{"compound": "Co2Pt2Ni3", "space_group": "C2/m", "system": "+2.4% uniaxial strain along [010]", "method": "PBEsol+SOC", "magnetization M [μB per atom]": 0.88}
{"compound": "CsVI₆", "space_group": "F4̄3m", "method": "optPBE-vdW", "cell volume per atom [A^3/atom]": 45.0}